DFT results

When the neutral Pt vacancy (site 2 of 3) in Pt3SnZrSe10 (space group P3m1) (45-atom supercell, referenced to the pure elements) is calculated with rVV10, the defect formation energy is 3.30 eV. We ran GGA-PBEsol on a neutral Co vacancy (site 2 of 4) in TaNb2MoCo12 (space group I4mm) (32-atom cell) and found that its density of states within about 0.4 eV of the Fermi level is 1.032 states/eV per atom. When Br substituting for Te in ScTlTe2 (space group R-3m) (1 in 14) is calculated with GGA-PBEsol, the calculated gap between filled and empty levels is 0.000 eV and the calculated widest gap near the Fermi level is 0.248 eV. When a LaCaS2(110) slab (space group P4/mmm) (8.6 Å thick film) is calculated with r²SCAN (remark: doubtful), the work function is 1.92 eV. We ran HISS on Pb2IrCoNb2 (space group P-4m2) and found that its mean electron mass is 0.75 m_e. We ran PET-OMAD-S (machine-learned potential) on the neutral Si vacancy (8-fold site) in PtZrSi2 (space group P21/m) (32-atom supercell, referenced to the pure elements) and found that its defect formation energy is 1.32 eV. We ran rVV10 on a neutral Zr interstitial in ZrTaSn2Se8 (space group P2/m) (36-atom cell) and found that its density of states within about 0.4 eV of the Fermi level is 0.335 states/eV per atom. When Ga substituting for Zn in ZnCd4O5 (space group R3m) (1/4 substitution) is calculated with r²SCAN, the substitution energy is -1.15 eV. When an AuLiP2(010) slab (space group C2/m) (4.8 Å thick film) is calculated with TM, the electron affinity is 3.35 eV. We ran r²SCAN on BaGa2Ge2 (space group I4/mmm) and found that its density of states within about 0.2 eV of the Fermi level is 0.326 states/eV per atom. We ran GGA-PBEsol on Ni5Mo (space group P-62m) (remark: without LO-TO splitting) and found that its top optical phonon is 299 cm-1. We ran TM on Te substituting for Ta (site 2 of 2) in 6R-TaS2 (space group R3m) (1 in 8) and found that its density of states within about 0.4 eV of the Fermi level is 0.436 states/eV per atom. We ran GGA-PBEsol on Sb substituting for Bi in LaSc2BiO6 (space group Pmm2) (1 in 4) and found that its substitution energy is -0.19 eV. We ran r2SCAN+SOC on a CuGePSe(11-20) slab (space group R3m) (17.3 Å thick film) and found that its work function is 4.81 eV. We ran GGA-PBEsol on IrCo2Pt (space group R-3m) and found that its elastic constant C12 is 182.1 GPa, its elastic constant C13 is 123.3 GPa, its elastic constant C33 is 440.4 GPa, its elastic constant C44 is 112.1 GPa, its largest spin moment on one atom is 1.702 μB and its Poisson's ratio (Hill average) is 0.271. We ran r²SCAN on W substituting for Ge in thortveitite-type Sc2Ge2O7 (space group C2/m) (1 in 6) (remark: doubtful: two programs disagree under PBEsol) and found that its substitution energy is 1.22 eV.